Formula & Space group & Theory & Remark & Energy of mixing from Na2CdSTe and Na2CdSSe in the P3m1 structure [meV/atom] \\
\hline
Na$_4$Cd$_2$S$_2$TeSe & No. 8 & HSE & doubtful: it includes the strain energy of another functional's geometry & 2.829 \\